Simulation summary

r2SCAN gives Pd₈TaIn₇ in I4mm (close dopant pair) a density of states within about 0.4 eV of the Fermi level of 0.411 states/eV per atom. PBEsol gives mercury on the aluminum site (site 3 of 6) in MnCu₃Al₆ in P3m1 (substituted fraction x = 1/24) a density of states within about 0.4 eV of the Fermi level of 0.366 states/eV per atom, a spin polarisation near the Fermi level of -37.14 % and a largest spin moment on one atom of 1.623 μB.